DFT results

## titania [P6222, #180], -2% (10-10) biaxial strain
optB88-vdW results
energy relative to the unstrained cell: 4.109 meV/atom
mean in-plane stress, positive in tension: -1.612 GPa

## CoFe7 [P2/m, #10], +0.8% (100) biaxial strain
MACE-MPA-0 (machine-learned potential) results
energy relative to the unstrained cell: 1.972 meV/atom
mean in-plane stress, positive in tension: 3.314 GPa

## Nb5VN3 [Cm], -0.75% biaxial strain in the (001) plane
PET-MAD-S 1.6 (machine-learned potential) results
energy relative to the unstrained cell: 1.272 meV/atom
mean in-plane stress, positive in tension: -2.121 GPa

## MgS5Zn4 [R3m, #160], (0001) biaxial strain, ε_∥ = +1.5%, ε_⊥ = 0
MACE-MPA-0 (machine-learned potential) results
energy relative to the unstrained cell: 4.472 meV/atom
mean in-plane stress, positive in tension: 2.210 GPa

## Hf2MoN4Zr [P3m1, #156], [1-100], [0001] shear strain component = +1.2%
PET-OMat-S (machine-learned potential) results
energy relative to the unstrained cell: 0.609 meV/atom
shear stress: 1.371 GPa

## Bi2LaLi [P4/nmm, #129], uniaxial [110] strain of +0.75%
PET-OMat-S (machine-learned potential) results
energy relative to the unstrained cell: 0.392 meV/atom
uniaxial stress, positive in tension: 0.492 GPa

## Ba3O9Sn2Zr [P4/mmm, #123], -1.2% (001) biaxial strain
SevenNet-0 (machine-learned potential) results
energy relative to the unstrained cell: 3.929 meV/atom
mean in-plane stress, positive in tension: -3.586 GPa

## Pt3Al7 [Im-3m], -3% biaxial strain in the (110) plane
MEAM (force field) results
remark: doubtful: the cells may differ in a second way, such as a distortion that only some of them made, so their differences needn't come from the stated change
energy relative to the unstrained cell: -100.4 meV/atom
mean in-plane stress, positive in tension: 0.360 GPa

## inverse perovskite Ca3OSn, [001], [110] shear strain component = +3.6%
WC results
energy relative to the unstrained cell: 4.866 meV/atom
shear stress: 1.979 GPa

## Si2TiZr [Pmn21, #31], -1.6% (001) biaxial strain
MACE-MPA-0 (machine-learned potential) results
energy relative to the unstrained cell: 8.805 meV/atom
mean in-plane stress, positive in tension: -5.553 GPa

## monoclinic zirconium dioxide [P21/c, #14], ε = +2.4% along [100], all other strain components zero
rigid-ion Morse (force field) results
energy relative to the unstrained cell: 7.935 meV/atom
uniaxial stress, positive in tension: 9.017 GPa

## β-germanium(IV) bromide, +3% (001) biaxial strain
DFT (LDA) results
energy relative to the unstrained cell: 3.134 meV/atom
mean in-plane stress, positive in tension: 0.493 GPa